First-principles data

At the r²SCAN level, BaBi2PdO5 (P4/mbm) (remark: doubtful) shows an electron band mass of 1.45 m₀. According to PBEsol, CsRbNa2Cd2O4 (C2) (+2.4% biaxial strain in the (001) plane, other dimensions held) has an electron band mass of 0.30 m₀. At the LDA level, C2H3N (P21/c) (pressure: 6 GPa) shows an electron band mass of 1.09 m₀. According to rVV10, C6H2B2Cl2S4 (P-1) (at 2 GPa) (remark: doubtful: two programs disagree under rVV10) has an electron band mass of 1.33 m₀. According to SG4, TaNbI6Br2 (C2) (uniaxial strain ∥ [010]: +0.75%) has an electron band mass of 1.64 m₀. According to PBEsol+D3(BJ), C2H2N6O4 (P21/c) (at 4 GPa) (remark: doubtful) has an electron band mass of 5.42 m₀. According to TASK, CrO (P42/mmc) (-0.8% biaxial strain in the (001) plane) has an electron band mass of 0.99 m₀. At the BEEF-vdW level, In4SnTe4 (Pa-3) shows an electron band mass of 0.07 m₀. According to HSE06, BaMgAg2V2O8 (P-3) has an electron band mass of 0.75 m₀. According to r²SCAN, ordered Al0.625Ga0.375N (C222) (uniaxial strain ∥ [100]: -0.75%) has an electron band mass of 0.34 m₀. At the LDA level, Ga2Si2O7 (C2/m) (-2.4% uniaxial strain along [001]) shows an electron band mass of 0.39 m₀. At the vdW-DF2 level, Hf2SnGeO8 (I-4m2) shows an electron band mass of 0.44 m₀. According to r²SCAN, davemaoite (CaSiO3) (Pm-3m) (uniaxial strain ∥ [001]: -1.5%) has an electron band mass of 0.39 m₀. According to LDA, HfSn2PtS8 (C2/m) has an electron band mass of 0.50 m₀. According to OFR2, Ca3Sn2O7 (I4/mmm) has an electron band mass of 0.34 m₀. According to r²SCAN, NiWO4 (P2/c) (+1.5% uniaxial strain along [010]) has an electron band mass of 1.05 m₀.